tetragonal WAl in No. 129 by r2SCAN (remark: without LO-TO splitting) => highest-frequency Γ mode without LO–TO splitting 375 cm-1
monoclinic Rb2CsKAg4S4 in No. 12 by HSE06 => average volume per atom 27.8 Å³/atom
tetragonal Na2BaSrSb2 in No. 115 by HISS => Debye temperature from elastic constants 177.6 K
monoclinic Hf2SnSSe5 in No. 8, uniaxial strain ∥ [010]: +1% by r2SCAN+D3(BJ) => calculated electronic band gap 0.29 eV
Ti4LiAg in P4/mmm by r2SCAN => room-temperature resistivity 41.4 μΩ-cm
KMg4Bi3 in R-3m by PET-MAD-S 1.6 (machine-learned potential) => average volume per atom 32.2 Å³/atom
trigonal CGeSi4 in No. 156 by r2SCAN => lowest zone-centre optic mode frequency (negative when imaginary) 70.85 cm-1
cubic Zr3Au in No. 223, in the unit cell of Ti3Au by OFR2 => near-Fermi-level density of states (DOS, window half-width ≈ 0.2 eV) 0.842 states/eV per atom
tetragonal In2PdNi in No. 123, in the unit cell of Mg2PdNi by PBEsol (remark: without LO-TO splitting) => highest-frequency Γ mode without LO–TO splitting 241 cm-1
monoclinic Li2BiSbSe4 in No. 10 by PBEsol => average volume per atom 22.9 Å³/atom
tetragonal BeZn3Te4 in No. 115, +2.4% biaxial strain in (100), no Poisson relaxation by DD-RSH-CAM+SOC => calculated minimum direct band gap 2.377 eV
orthorhombic Au2AgCu in No. 71 by HSE06 => average volume per atom 16.3 Å³/atom